We ran HSE06-D3(BJ)//r2SCAN+rVV10 on a neutral O atom on N's site in GaN(112̄0) surface without adsorbates (1.14 nm² simulation cell) (remark: r2SCAN+rVV10 missed its lab check; its electronic state is in doubt; may include the trapping of the dopant's carrier; the dopant has lost some of that site's bonds) and found that its segregation energy from the fifth atomic layer to the second atomic layer (negative if favourable) is -0.97 eV.
When a neutral N atom on C's site in H-passivated 4H-SiC(112̄0) (1.07 nm² simulation cell) is calculated with r2SCAN+rVV10 (remark: this method missed its lab check; includes a rearrangement of the surface; may include the trapping of the dopant's carrier), the segregation energy from the fifth atomic layer to the second atomic layer (negative if favourable) is 0.02 eV.
When a neutral B atom on Si's site in H-passivated 4H-SiC(112̄0) (1.07 nm² simulation cell) is calculated with HSE06-D3(BJ)//r2SCAN+rVV10 (remark: r2SCAN+rVV10 missed its lab check; includes a rearrangement of the surface; its electronic state is in doubt; may include the trapping of the dopant's carrier), the segregation energy from the fifth atomic layer to the second atomic layer (negative if favourable) is -0.48 eV.